First-principles data

| Crystal | Space group | experiment | Method | Calculated minimum vertical gap between the valence and conduction bands [eV] | Crystal density [g/cc] | Formation energy with respect to competing phases [meV per atom] |
|---|---|---|---|---|---|---|
| CuI | P4/nmm | CuI (F-43m): density 5.63 g/cm³ (298 K); CuI (sphalerite, F-43m): band gap 3.06 eV (298 K) | HSE06+D3 | 2.87 | 6.37 | 15 |